Calculated properties

The Sc_{Si}–V_{C} center in 4H-carborundum (4H polytype, charge -2, spin 1/2, on the hexagonal site of C and the quasi-cubic site of Si, about Cs symmetry, nucleus: Sc with 4 C at 2.18 to 2.95 Å, part of the defect and with the most spin) was studied in DD-PBE0 on HSE06 geometries (remark: not checked against measurements), where its nuclear quadrupole coupling constant of ⁴⁵Sc equals -1.42 MHz.
The band of the Hf-Cl stretch of Cl bonded to Hf (2 modes per cell) at the reacting site after the step HfCl4 → HfCl3* + Cl* on bare (111)-oriented Ir (supercell cross-section 1.0 nm²) was studied in r²SCAN+rVV10 (remark: such values missed their lab check in r2SCAN+rVV10; the product may have lower forms), where its harmonic vibrational frequency (intensity-weighted average) equals 363 cm-1.
XeF₂/r-TiO₂(110) (clean) (not dissociated, surface concentration 0.87E14 cm-2) was studied in r²SCAN+rVV10 (remark: at best metastable, as a reacted form is lower in r2SCAN+rVV10), where its Bader net charge on the adsorbed molecule or its fragments equals 0.04 e and its vacuum level shift upon adsorption equals -0.55 eV.
The band of the Si-O stretch of OH bonded to Si (mixed with the Si-O stretch of O bonded to Hf and Si; the higher in wavenumber of 2 such; one mode per cell) at the reacting site after the step O-H* + O-HfCl3* → (O)2HfCl2* + HCl (earlier: HfCl4 binds at O-H and loses Cl as HCl) on amorphous SiO₂ surface carrying 4.1 × 10¹⁴ OH/cm² (supercell cross-section 1.5 nm²) was studied in PBEsol (remark: such values missed their lab check in r2SCAN+rVV10; one small patch, and a learned potential made the glass; the product may have lower forms), where its vibrational frequency in the harmonic approximation equals 1014 cm-1.
the aqueous cleavage of the Si-C bond of Si(OH)3-C6H5 (a cluster model of a low-k film, as made or after a plasma) by HF2⁻ (3 further explicit waters, etchant at 1 mol/L, associative path) was studied in ωB97M-V/C-PCM//B3LYP-D4 (remark: this method missed its lab check; the change with temperature is unreliable), where its log10(k_Eyring/s⁻¹) per bond at 80 °C with 1 mol/L etchant equals -7.5.
A C atom (bonded to H, 2 C and Co) of intact adsorbed CoCp(CO)2 on bare TiN (100) substrate (adsorbed at an areal density of 0.86/nm²) was studied in r²SCAN ΔSCF on r²SCAN+rVV10 geometries (remark: its lab check passed, but had no case like this; partly dissociated, with a bond stretched by over 18%), where its C 1s core-level binding energy relative to E_F (calibrated against one experimental peak) equals 284.49 eV.
the dissociation of adsorbed AlCl₃ into adsorbed AlCl₂ and Cl on the F-covered, Al-terminated Al₃Ti(110) surface (15.0 F nm⁻²) (cell cross-section 1.4 nm^2) was studied in harmonic transition-state theory on optB88-vdW//rev-vdW-DF2 (remark: the same calculation in rev-vdW-DF2 missed its lab check on clean surfaces' barriers; the surface itself rearranges; the layer rearranges into a lower form than its reference; an adsorbed state may be short-lived; the saddle has no imaginary mode on a rigid slab; counts from the reactant's rearranged layer; may include a further rebuilding of the surface; may be too fast, as any rise to the separated fragments isn't counted), where its log10 of the forward rate constant in s⁻¹ at 200 °C equals 6.5, its log10 of the forward rate constant in s⁻¹ at 300 °C equals 7.5 and its log10 of the forward rate constant in s⁻¹ at 400 °C equals 8.2.
Within HISS, a Ge dangling bond (backed by two Ge and one O) with added O near the interface of GeO2 on Ge(001) (depth in Ge = 0.8 Å, relative to interface 1) (remark: one site in one model; a metastable level in HSE06; a lower structure may be missing; the passivant also bonds to other atoms; includes a wider rearrangement of the stack; the same calculation in HSE06 missed its lab check) is found to have a (+1/0) charge transition level above the Ge VBM of 0.38 eV.
Within harmonic transition-state theory on rev-vdW-DF2, the reaction RuCp2* → Ru(Cp)* + (Cp)* on Ru(0001) precovered with 7.5 CO per nm² (cell cross-section 1.59 nm^2) (remark: this method missed its lab check on clean surfaces' barriers; DFT didn't follow the whole path; may be too fast, as any rise to the separated fragments isn't counted) is found to have a log10 of the forward rate constant in s⁻¹ at 200 °C of 0.5, a log10 of the forward rate constant in s⁻¹ at 300 °C of 2.7 and a log10 of the forward rate constant in s⁻¹ at 400 °C of 4.2.
a single Ti adatom at a B step (with a triangular microfacet) of Ti(0001) was studied in transition-state theory on RPBE with PBEsol's prefactor (remark: the same calculation in r2SCAN+rVV10 missed its lab check on barriers; functionals disagree on its spin; the prefactor is assumed, and may be tenfold off), where its push-out rate per path for descending the step at 25 °C equals 160000 s⁻¹, its push-out rate per path for descending the step at 100 °C equals 3.9e+06 s⁻¹, its push-out rate per path for descending the step at 250 °C equals 1.5e+08 s⁻¹ and its push-out rate per path for descending the step at 400 °C equals 1.2e+09 s⁻¹.
Within r²SCAN+rVV10, a surface As atom (bonded to 3 Ga, and to Ti of the adsorbate; 0.2 Å below the adsorbate-free surface's top heavy atom) beside intact adsorbed Ti(NMe2)4 on bare GaAs (110) substrate (adsorbed at an areal density of 0.74/nm²) is found to have a shortest As–Ga bond of 2.40 Å, a d_max(As–Ga) of 2.45 Å and an As–Ti bond length to the adsorbate of 2.87 Å.
Within r²SCAN, an O atom (bonded to 2 In and 2 Zn; 3.53 Å from the defect) at interstitial H (charge +1; as a hydroxyl; nearest metals Zn at 2.4 Å, Zn at 2.6 Å, In at 2.7 Å, In at 2.9 Å and In at 2.9 Å) in amorphous In-Zn-O with In:Zn = 2:1 (remark: not checked against measurements; a learned potential made the glass; without the cell's charged background, about 0.2 eV higher per unit of positive charge; with the core hole its sign may differ) is found to have an O 1s BE shift (initial state only) vs. mean O BE of the defect-free film of 0.50 eV and an initial-state oxygen 1s core-electron binding energy minus that of the same atom without the defect of 0.14 eV.
Interstitial Cl in InAlP2 (P-4m2) (with the pure elements as reservoirs) was studied in HSE06 (remark: a lower state may be missing; not checked against measurements), where its formation energy with the Fermi level at midgap equals 1.58 eV, its thermodynamically stable charge state at E_F = E_VBM + E_g/2 equals 1 e, its defect formation energy at the valence band maximum (q = +1) equals 0.45 eV, its defect formation energy at the valence band maximum (q = 0) equals 1.73 eV and its defect formation energy at the valence band maximum (q = -1) equals 3.09 eV.
Ta on Ti's site in amorphous TiB2 (mean over sites) was studied in r²SCAN (remark: not checked against measurements; a learned potential made the glass; sites were chosen for an easy hop of the host's atom), where its binding energy with an adjacent titanium vacancy, positive when binding is favorable equals 0.06 eV, its E_m into a neighbouring V_Ti equals 2.29 eV and its vacancy-hop activation energy relative to Ti self-diffusion (migration barrier difference minus binding energy) equals 0.52 eV.
Pbca Hf₀.₅Zr₀.₅O₂ with 3.12% Si cation-site substitution and 3.12% uncompensated O-site vacancies (no applied stress, one SQS realization with cell contents Zr₁₆Hf₁₅SiO₆₂) was studied in LDA (remark: not checked against measurements; an electronic state is unsure), where its calculated bandgap (counting any defect levels) equals 0.72 eV.
Within PBE0-D3(BJ)/SMD//B3LYP-D4, the Si–N bond-breaking reaction between HF₂⁻ and a cluster mimicking silicon nitride (Si(NH₂)₂(OH)-NHSiH₃) under aqueous conditions (1 further explicit water, etchant at 1 mol/L, associative path) (remark: this method missed its lab check; the change with temperature is unreliable; probably overstates the barrier, as another protonated group would leave first; with so few waters the barrier may be far off; ωB97M-V's Si-N barriers are far below those from measured etch rates) is found to have a log10(k_Eyring/s⁻¹) per bond at 80 °C with 1 mol/L etchant of 3.0.